{"formula": "α-cristobalite SiO2(101) with 4.9 Q3 silanols (single Si-OH) per nm²", "case": "reaction O-V(NMe2)3* + H2O → O-V(NMe2)2(OH)* + HNMe2 (co-reactant's ligand exchange; following O-H* + V(NMe2)4 → O-V(NMe2)3* + HNMe2; the grafted V is bonded to one O of the surface), 1.63 nm² cell", "xc": "transition-state theory on HSE06-D3(BJ)//r2SCAN+rVV10", "remark": "r2SCAN+rVV10 missed its lab check on barriers; the products lie above the transition state; the reference surface isn't in its lowest form; the reference surface relaxed to a lower form", "log10 of the rate constant of crossing the barrier in s⁻¹ (from the adsorbed state, 300 °C)": 9.2, "log10 of the rate constant of crossing the barrier in s⁻¹ (from the adsorbed state, 400 °C)": 9.6}
{"formula": "β-phase Si3N4 (10-10) surface functionalized with NH2 at 4.5 groups/nm² and NH at 4.5 groups/nm²", "case": "etch step (*N)3Si(NH2) + HCl(g) → (*N)3SiCl + NH3(g) (HCl replacing NH2), 1.32 nm² cell", "xc": "transition-state theory on r2SCAN+rVV10", "remark": "this method missed its lab check on barriers; a higher saddle may lie on the way; a lower path may exist; a proton is already shared or passed in the adsorbed state; the saddle covers only a later part of the step", "log10 of the rate constant of crossing the barrier in s⁻¹ (from the adsorbed state, 25 °C)": -11.2, "log10 of the rate constant of crossing the barrier in s⁻¹ (from the adsorbed state, 250 °C)": -1.0, "log10 of the rate constant of crossing the barrier in s⁻¹ (from the adsorbed state, 600 °C)": 4.4}
{"formula": "OH-terminated amorphous Ta2O5 (4.7 OH/nm²)", "case": "reaction O-H* + O-AlMe2* → (O)2AlMe* + CH4 (later ligand exchange; following O-H* + AlMe3 → O-AlMe2* + CH4; the grafted Al is bonded to one O and one OH of the surface), 1.27 nm² cell", "xc": "transition-state theory on ωB97M-V//r2SCAN+rVV10", "remark": "r2SCAN+rVV10 missed its lab check on barriers; one patch of a glass that a learned potential made", "log10 of the rate constant of crossing the barrier in s⁻¹ (100 °C)": -2.4, "log10 of the rate constant of crossing the barrier in s⁻¹ (200 °C)": 0.7, "log10 of the rate constant of crossing the barrier in s⁻¹ (300 °C)": 2.7, "log10 of the rate constant of crossing the barrier in s⁻¹ (400 °C)": 4.1}
{"formula": "otherwise clean germanium (001)-(2×1) surface", "case": "reaction F* + H* → HF(g) (recombinative desorption) at facing atoms of two dimer rows (Ge-F and Sn-H), 2.56 nm² cell", "xc": "transition-state theory on HSE06-D3(BJ)//r2SCAN+rVV10", "remark": "r2SCAN+rVV10 missed its lab check on barriers", "log10 of the rate constant of crossing the barrier in s⁻¹ (300 °C)": 0.3, "log10 of the rate constant of crossing the barrier in s⁻¹ (400 °C)": 2.3, "log10 of the rate constant of crossing the barrier in s⁻¹ (500 °C)": 3.7}
{"formula": "(11-20) face of AlN, otherwise bare", "case": "reaction C2H5* + H* → C2H6(g) (recombinative desorption) at two bonded surface atoms (Al-C2H5 and N-H), 1.07 nm² cell", "xc": "transition-state theory on r2SCAN+rVV10", "remark": "this method missed its lab check on barriers", "log10 of the rate constant of crossing the barrier in s⁻¹ (1100 °C)": 7.8, "log10 of the rate constant of crossing the barrier in s⁻¹ (1350 °C)": 8.7, "log10 of the rate constant of crossing the barrier in s⁻¹ (1600 °C)": 9.3}
{"formula": "fluorinated α-Al2O3(0001), θ(F) = 10.2 nm⁻²", "case": "ligand transfer F* + AlH(CH3)2 → H* + AlF(CH3)2, which hands H to a top Al atom (originally bonded to 2 O and 2 F), 1.37 nm² cell", "xc": "transition-state theory on RPBE//r2SCAN+rVV10", "remark": "r2SCAN+rVV10 missed its lab check on barriers; a higher saddle may lie on the way; a lower path may exist; the products lie above the transition state; the saddle may be that of another motion; the starting site has a lower form", "log10 of the rate constant of crossing the barrier in s⁻¹ (from the adsorbed state, 150 °C)": 8.8, "log10 of the rate constant of crossing the barrier in s⁻¹ (from the adsorbed state, 250 °C)": 9.4, "log10 of the rate constant of crossing the barrier in s⁻¹ (from the adsorbed state, 350 °C)": 9.9}
{"formula": "Si0.5Ge0.5(100), with OH on each dimer's Si and H on its Ge, on alternate sides of the row", "case": "etch step (*GeH)(*Si)2Si(OH) + HF(g) + H2O(g) → (*GeH)(*Si)SiF(OH) + *SiH + H2O(g) (HF breaking the Si-Si back bond, with H2O as the proton's relay), at the Si that starts bonded to O at 1.66, Si at 2.35, Si at 2.36 and Ge at 2.47 Å, whose 2.35 Å bond breaks, 1.22 nm² cell", "xc": "transition-state theory on RPBE//r2SCAN+rVV10", "remark": "r2SCAN+rVV10 missed its lab check on barriers; one random arrangement of the alloy; other bonds change too", "log10 of the rate constant of crossing the barrier in s⁻¹ (from the adsorbed state, 25 °C)": -15.1, "log10 of the rate constant of crossing the barrier in s⁻¹ (from the adsorbed state, 250 °C)": -2.9, "log10 of the rate constant of crossing the barrier in s⁻¹ (from the adsorbed state, 600 °C)": 3.6}
{"formula": "Si(100)-(2×1), with one H on each dimer atom", "case": "reaction Si-H* + Sb(OEt)3 → Si-Sb(OEt)2* + EtOH (ligand exchange on a hydrogen-ended surface), 1.18 nm² cell", "xc": "transition-state theory on r2SCAN+rVV10", "remark": "not checked against measurements", "log10 of the rate constant of crossing the barrier in s⁻¹ (from the adsorbed state, 100 °C)": 0.6, "log10 of the rate constant of crossing the barrier in s⁻¹ (from the adsorbed state, 200 °C)": 3.2, "log10 of the rate constant of crossing the barrier in s⁻¹ (from the adsorbed state, 300 °C)": 4.8, "log10 of the rate constant of crossing the barrier in s⁻¹ (from the adsorbed state, 400 °C)": 6.0}
{"formula": "pristine Pt(111) surface", "case": "reaction SiH2Cl* → SiH2* + Cl* (further dissociation; following SiH2Cl2 → SiH2Cl* + Cl*; the grafted Si is bonded to one Pt of the surface), 1.07 nm² cell", "xc": "transition-state theory on rev-vdW-DF2//r2SCAN+rVV10", "remark": "not checked against measurements; its electronic state is in doubt", "log10 of the rate constant of crossing the barrier in s⁻¹ (100 °C)": 7.0, "log10 of the rate constant of crossing the barrier in s⁻¹ (200 °C)": 8.1, "log10 of the rate constant of crossing the barrier in s⁻¹ (300 °C)": 8.9, "log10 of the rate constant of crossing the barrier in s⁻¹ (400 °C)": 9.4}
{"formula": "amorphous HfOF2", "case": "ligand transfer F* + Al(CH3)3 → CH3* + AlF(CH3)2, which hands CH3 to a top Hf atom (originally bonded to 6 F), 1.39 nm² cell", "xc": "transition-state theory on ωB97M-V//r2SCAN+rVV10", "remark": "r2SCAN+rVV10 missed its lab check on barriers; a higher saddle may lie on the way; one site of one small amorphous model; the barrier may be largely the molecule's release from another site; the products lie above the transition state", "log10 of the rate constant of crossing the barrier in s⁻¹ (from the adsorbed state, 150 °C)": 6.5, "log10 of the rate constant of crossing the barrier in s⁻¹ (from the adsorbed state, 250 °C)": 7.6, "log10 of the rate constant of crossing the barrier in s⁻¹ (from the adsorbed state, 350 °C)": 8.4}
{"formula": "otherwise uncovered (110) surface of AlAs", "case": "reaction In(CH3)2* → InCH3* + CH3* (decomposition of an adsorbed fragment; the group's CH3 moves to a surface Al atom that is three or more bonds from its site, and its In atom bonds to a surface As atom that is two bonds from its site) at two bonded surface atoms (Al-CH3 and As-In(CH3)2), 1.36 nm² cell", "xc": "transition-state theory on ωB97M-V//r2SCAN+rVV10", "remark": "r2SCAN+rVV10 missed its lab check on barriers", "log10 of the rate constant of crossing the barrier in s⁻¹ (400 °C)": 9.4, "log10 of the rate constant of crossing the barrier in s⁻¹ (550 °C)": 9.9, "log10 of the rate constant of crossing the barrier in s⁻¹ (700 °C)": 10.3}
{"formula": "Ge(100)-(2×1), with one OH and one H on each dimer, and every OH on the same side of the row", "case": "reaction O-H* + Ti(NMe2)4 → O-Ti(NMe2)3* + HNMe2 (first ligand exchange), 1.28 nm² cell", "xc": "transition-state theory on ωB97M-V//r2SCAN+rVV10", "remark": "r2SCAN+rVV10 missed its lab check on barriers; a lower path may exist", "log10 of the rate constant of crossing the barrier in s⁻¹ (from the adsorbed state, 100 °C)": 10.9, "log10 of the rate constant of crossing the barrier in s⁻¹ (from the adsorbed state, 200 °C)": 11.3, "log10 of the rate constant of crossing the barrier in s⁻¹ (from the adsorbed state, 300 °C)": 11.5, "log10 of the rate constant of crossing the barrier in s⁻¹ (from the adsorbed state, 400 °C)": 11.7}
{"formula": "(110) surface of tantalum carrying 0.8 F per nm² on the terrace", "case": "etch step *Ta + *F → TaF(g) (the Ta is an adatom, and takes F from the terrace), 1.23 nm² cell", "xc": "transition-state theory on rev-vdW-DF2//r2SCAN+rVV10", "remark": "not checked against measurements; a higher saddle may lie on the way; its electronic state is in doubt; the products lie above the transition state", "log10 of the rate constant of crossing the barrier in s⁻¹ (25 °C)": 0.8, "log10 of the rate constant of crossing the barrier in s⁻¹ (250 °C)": 6.1, "log10 of the rate constant of crossing the barrier in s⁻¹ (600 °C)": 8.9}
{"formula": "amorphous HfO2 with 6.7 OH per nm²", "case": "reaction O-TiCl3* + H2O → O-TiCl2(OH)* + HCl (co-reactant's ligand exchange; following O-H* + TiCl4 → O-TiCl3* + HCl; the grafted Ti is bonded to one O and one OH of the surface), 1.19 nm² cell", "xc": "transition-state theory on r2SCAN+rVV10", "remark": "this method missed its lab check on barriers; one patch of a glass that a learned potential made; the products lie above the transition state", "log10 of the rate constant of crossing the barrier in s⁻¹ (from the adsorbed state, 300 °C)": 8.1, "log10 of the rate constant of crossing the barrier in s⁻¹ (from the adsorbed state, 400 °C)": 8.7}
{"formula": "otherwise H-covered diamond(111)", "case": "reaction SiH3* → SiH2* + H* (decomposition of an adsorbed fragment; the group's H moves to a surface C atom that is two bonds from its site) at two neighbouring top atoms (C-SiH3 and bare C), 0.88 nm² cell", "xc": "transition-state theory on HSE06-D3(BJ)//r2SCAN+rVV10", "remark": "r2SCAN+rVV10 missed its lab check on barriers", "log10 of the rate constant of crossing the barrier in s⁻¹ (700 °C)": 10.4, "log10 of the rate constant of crossing the barrier in s⁻¹ (900 °C)": 10.8, "log10 of the rate constant of crossing the barrier in s⁻¹ (1100 °C)": 11.1}
{"formula": "La2O3 (0001) (hexagonal, hydroxylated, 10.0 OH/nm²)", "case": "reaction O-H* + O-AlEt2* → (O)2AlEt* + C2H6 (later ligand exchange; following O-H* + AlEt3 → O-AlEt2* + C2H6; the grafted Al is bonded to one O and one OH of the surface), 1.20 nm² cell", "xc": "transition-state theory on ωB97M-V//r2SCAN+rVV10", "remark": "r2SCAN+rVV10 missed its lab check on barriers; may be largely strain; other bonds change too", "log10 of the rate constant of crossing the barrier in s⁻¹ (100 °C)": -3.2, "log10 of the rate constant of crossing the barrier in s⁻¹ (200 °C)": 0.2, "log10 of the rate constant of crossing the barrier in s⁻¹ (300 °C)": 2.5, "log10 of the rate constant of crossing the barrier in s⁻¹ (400 °C)": 4.0}
{"formula": "hydroxylated bixbyite In2O3(111) with 3.4 bridging OH/nm²", "case": "reaction O-H* + O-InCl2* → (O)2InCl* + HCl (later ligand exchange; following O-H* + InCl3 → O-InCl2* + HCl; the grafted In is bonded to one O and one OH of the surface), 1.78 nm² cell", "xc": "transition-state theory on ωB97M-V//r2SCAN+rVV10", "remark": "r2SCAN+rVV10 missed its lab check on barriers; the products lie above the transition state", "log10 of the rate constant of crossing the barrier in s⁻¹ (100 °C)": -17.4, "log10 of the rate constant of crossing the barrier in s⁻¹ (200 °C)": -10.9, "log10 of the rate constant of crossing the barrier in s⁻¹ (300 °C)": -6.6, "log10 of the rate constant of crossing the barrier in s⁻¹ (400 °C)": -3.6}
{"formula": "amorphous AlF3 model", "case": "ligand transfer F* + Hacac → acac* + HF, which hands acac to a top Al atom (originally bonded to 5 F), 1.39 nm² cell", "xc": "transition-state theory on rev-vdW-DF2//r2SCAN+rVV10", "remark": "r2SCAN+rVV10 missed its lab check on barriers; a higher saddle may lie on the way; a lower path may exist; one site of one small amorphous model; the barrier may be largely the molecule's release from another site; the products lie above the transition state", "log10 of the rate constant of crossing the barrier in s⁻¹ (from the adsorbed state, 150 °C)": -4.1, "log10 of the rate constant of crossing the barrier in s⁻¹ (from the adsorbed state, 250 °C)": -0.7, "log10 of the rate constant of crossing the barrier in s⁻¹ (from the adsorbed state, 350 °C)": 1.6}